Simulation summary

| Formula | Space group | Case | Method | Mean a-axis lattice parameter in terms of the host cell [Å] |
|---|---|---|---|---|
| Mo | Im-3m, no. 229 | ordered alloy with Pb substituting for 1 of 16 Mo atoms, charge-neutral Mo15Pb cell with Pm-3m symmetry | RPBE | 3.205 |